Simulation summary

Compound & Space group & Theory & Elastic Debye temperature [K] \\
\hline
In4GaP4Sb & Imm2, No. 44 & PET-MAD-S 1.6 (machine-learned potential) & 273.7 \\
VRuNi2 & P4/mmm, No. 123 & DFT-HSE06 & 527.3 \\
Ta3Ti2W & Cmmm & DFT-PBEsol & 288.5 \\
CaZnO2 & Pnma, No. 62 & rigid-ion Morse (force field) & 534.3 \\
Au2In & I4/mmm, No. 139 & DFT-r2SCAN & 119.0 \\
LiGaSe2 & I-42d & DFT-HSE06 & 252.9 \\
MgZr3N & Pmmm, No. 47 & DFT-PBEsol & 331.4 \\
IrCuAl2 & P-6m2, No. 187 & DFT-PBEsol & 392.4 \\
In3BN2As2 & Cm & DFT-PBEsol & 306.0 \\
MgCd3S2Se2 & Pm & DFT-HSE06 & 221.9 \\
Hg3STe2 & Cc, No. 9 & PET-MAD-S 1.6 (machine-learned potential) & 142.6 \\
YCd2AsO6 & R3 & HISS & 511.6 \\
HfPtO4 & I41md, No. 109 & HSEsol & 444.5 \\
CaMg2P2 & P-3m1 & DFT-PBEsol & 510.3 \\
Ru3Ni & P-6m2 & DFT-PBEsol & 526.0 \\
In4AlP3Sb2 & Imm2, No. 44 & PET-OMat-S (machine-learned potential) & 254.4 \\
MgCd2ZnTe4 & Pmm2, No. 25 & DFT-PBEsol & 177.2 \\
RbKNa2Se2 & P4mm & PBEsol+D3(BJ)-ATM & 214.5 \\
Na2InGaSe4 & I-4 & DFT-PBEsol & 153.1 \\
Zr5In3 & Cmmm, No. 65 & DFT-PBEsol & 272.8 \\
MoMnAl & I4mm, No. 107 & DFT-HSE06 & 573.8 \\
SrCaSn2Te2S2 & P2/m, No. 10 & PET-OMat-S (machine-learned potential) & 241.9 \\
SrCu2SiS4 & I-42m & HISS & 301.0 \\
TiAg2 & P6/mmm, No. 191 & DFT-PBEsol & 289.7 \\
Cu2ZnSnS2Te2 & Fmm2, No. 42 & MACE-MPA-0 (machine-learned potential) & 211.3 \\
YNiCuZn & R3m, No. 160 & DFT-PBEsol & 311.5 \\
ZrTaNb2N4 & Pmm2, No. 25 & DFT-PBEsol & 665.8 \\
Pt2Al & Cmc21, No. 36 & DFT-PBEsol & 237.5 \\
InGa4As4Sb & Imm2, No. 44 & PET-MAD-S 1.6 (machine-learned potential) & 287.3 \\
WRh3Al4 & Pmmm, No. 47 & DFT-PBEsol & 472.8 \\
InAl5Sb6 & R3, No. 146 & DFT-PBEsol & 259.6 \\
ScZrIn & I4mm, No. 107 & DFT-PBEsol & 303.9 \\